First-principles data

H adatom on Rh(111) precovered with 2.0 CN per nm², 1.01 nm² surface supercell | rev-vdW-DF2 | closest H(ads)–Rh(surf) contact 1.83 angstrom